First-principles data

gas-phase dissociative ionization e⁻ + CF3CH=CF2 → CF3CHCF⁺ (rearranged) + F + 2 e⁻, parent molecule: 1,1,3,3,3-pentafluoropropene; ωB97M-V//ωB97X-D3(BJ); thermodynamic threshold (T = 0 K) 12.39 eV